Computed values

| Compound | Symmetry | Method | Shear modulus μ [GPa] | Modulus of elasticity [GPa] |
|---|---|---|---|---|
| Zn$_2$ScAlO$_5$ | P6$_3$/mmc, No. 194 | r²SCAN | 65 | 174 |
| Zn$_4$P$_6$ON$_{12}$ | I$\bar{4}$3m, No. 217 | r²SCAN | 91 | 232 |
| ZnGe$_4$(AsO$_4$)$_6$ | R$\bar{3}$, No. 148 | r²SCAN+rVV10 | 52 | 130 |
| ZrSb$_2$ | I4/mcm, No. 140 | PBEsol | 56 | 142 |
| TiCuAg2 | P4/nmm | r²SCAN | 38 | 103 |
| KYHfTiO$_6$ | P2$_1$/c, No. 14 | r²SCAN+rVV10 | 55 | 144 |
| AgZn$_2$AlTe$_4$ | P$\bar{4}$2m, No. 111 | r²SCAN+rVV10 | 20 | 53 |
| DySF | P4/nmm | r²SCAN+rVV10 | 67 | 171 |